First-principles data

| Compound | Space group | Case | Method | Result |
|---|---|---|---|---|
| BeHg3S2Se2 | R3m | - | PET-MAD-S 1.6+D3(BJ) (machine-learned potential) | lowest zone-center optical phonon frequency (negative if imaginary) 16.49 1/cm |
| C2HCl5 | Pnma | at a pressure of 1.5 GPa | OFR2 | calculated min. direct gap 4.656 eV |